Formula, Space group, Method, Remark, Result, measured
ZrWAl intermetallic, Imma, r2SCAN, "metallic, and in good metals electrons carry most of the heat", bulk over shear modulus 1.90; longitudinal sound speed 5.52 km/s; transverse sound speed 3.07 km/s; mean sound speed 3.42 km/s; Debye temperature 389 K; minimum lattice thermal conductivity 0.95 W/(m K), -
Mg2C, Fm-3m, r2SCAN, -, bulk modulus 98 GPa, bulk modulus 87 GPa (cubic)
Mg2NiSn2 intermetallic, I4_1/amd, r2SCAN, -, mean Bader basin volume (Mg) 7.3 Å³; mean Bader basin volume (Ni) 20.1 Å³; mean Bader basin volume (Sn) 35.0 Å³, -
barium vanadium oxide Ba2V2O5, P4/mmm, r2SCAN+U, -, mean Bader basin volume (Ba) 22.1 Å³; mean Bader basin volume (V) 9.5 Å³; mean Bader basin volume (O) 13.1 Å³, -
RbNb(AsO4)2, C2/m, r2SCAN with spin–orbit coupling, -, valence spin splitting 0.00 meV; valence spin splitting coefficient α 0.00 eV Å; conduction spin splitting 0.00 meV; conduction spin splitting coefficient α 0.00 eV Å, -
radium calcium sulfide Ra4CaS5, R-3m, r2SCAN+rVV10, -, distance to the next valence band 0.05 eV, -
La6BiSb2As3, C2/m, r2SCAN+rVV10, -, "band centre from the Fermi level (filled shells, As 4s) -9.83 eV; electrons per atom (filled shells, As 4p) 3.9; band centre from the Fermi level (filled shells, As 4p) -1.88 eV", -
CoZn2Ga, Pmmn, r2SCAN, -, states at the Fermi level per eV per atom of its element (Co 3d) 1.07; states at the Fermi level per eV per atom of its element (Zn 3d) 0.010; states at the Fermi level per eV per atom of its element (Ga 4s) 0.054; states at the Fermi level per eV per atom of its element (Ga 4p) 0.28, -